Computed values

Compound & Functional & Remark & log₁₀ of the upper-bound high-pressure-limit rate coefficient in s⁻¹ at 200 °C & log₁₀ of the upper-bound high-pressure-limit rate coefficient in s⁻¹ at 300 °C & log₁₀ of the upper-bound high-pressure-limit rate coefficient in s⁻¹ at 400 °C \\
\hline
gas-phase reaction AlCl3 → AlCl2 + Cl & a collision-limit estimate on PBE0-D3(BJ) & not checked against measurements & -34.4 & -25.4 & -19.1 \\